Simulation summary

RPBE gives O* on clean Nb(110) (coverage of 0.81 nm⁻²) a shortest O(adsorbate)-Nb(surface) bond length of 2.05 Å.